First-principles data

Q: What does transition-state theory on r²SCAN+rVV10 (no better than guessing on published processes) give for the initial uptake of tetrakis(dimethylamido)hafnium after the inhibitor trimethoxy(propyl)silane (100 Pa; a full layer wherever it stays) on TiN(111) with a monolayer of O occupying the next N sites and an H:O ratio of 1:3 in that layer, versus amorphous HfO2 with 6.7 OH per nm² (precursor supplied at 10 Pa) (remark: this method missed its lab check on sticking probabilities; first steps on ideal surfaces, not a film's selectivity; one patch of a glass that a learned potential made; the limits are for a further step that takes 1 s or no time; this approach missed its lab check on selectivity; uptake on oxidised TiN may be too high)?
A: The lower limit of log10 of the uptake rate on oxidised TiN over that on HfO2 (150 °C) is -15.0 and the upper limit of log10 of the uptake rate on oxidised TiN over that on HfO2 (150 °C) is -3.2.